Computed values

amorphous Ga-Zn oxide (Ga:Zn = 1:1), Ga atom (bonded to 4 O; 3.80 Å from the defect) at interstitial H (charge -1; as a hydroxyl; nearest metals Zn at 2.3 Å, Zn at 2.4 Å, Ga at 2.6 Å, Zn at 2.9 Å and Ga at 2.9 Å) by HSE06 on r2SCAN geometries (remark: such values missed their lab check; a learned potential made the glass; metals trap two of the electrons; includes a lasting rearrangement of the glass) → quadrupole coupling C_Q of ⁷¹Ga 16.9 MHz
amorphous oxide of Ga and Zn in the atomic ratio 2:1, Ga atom (neighbours O at 1.85, 1.86 and 1.91 Å; H at 1.54 Å; nearest metal Zn at 3.04 Å; 1.54 Å from the defect) at interstitial H (charge -1; as H on metal; nearest metals Ga at 1.5 Å, Zn at 2.2 Å, Ga at 2.7 Å, Ga at 3.2 Å and Zn at 3.7 Å) by HSE06 on r2SCAN geometries (remark: such values missed their lab check; a learned potential made the glass; usually not the lowest form at this charge; the sign means little, as η is near 1) → quadrupole coupling C_Q of ⁷¹Ga 27.1 MHz, field-gradient asymmetry η 0.98
amorphous In-Ga-Zn oxide (In:Ga:Zn = 1:3:2), Ga atom (bonded to 5 O; 2.50 Å from the defect) at interstitial H (charge +1; as a hydroxyl; nearest metals Ga at 2.4 Å, Ga at 2.5 Å, Ga at 2.5 Å, Zn at 2.6 Å and In at 3.1 Å) by r2SCAN (remark: such values missed their lab check; a learned potential made the glass) → quadrupole coupling C_Q of ⁷¹Ga 25.7 MHz, field-gradient asymmetry η 0.08
amorphous oxide of In and Ga in the atomic ratio 1:5, Ga atom (bonded to 5 O; 2.35 Å from the defect) at interstitial H (charge -1; as H on metal; nearest metals Ga at 1.6 Å, Ga at 2.3 Å, Ga at 2.4 Å, Ga at 2.8 Å and Ga at 3.0 Å) by LAK on r2SCAN geometries (remark: such values missed their lab check; a learned potential made the glass; usually not the lowest form at this charge) → quadrupole coupling C_Q of ⁷¹Ga 15.6 MHz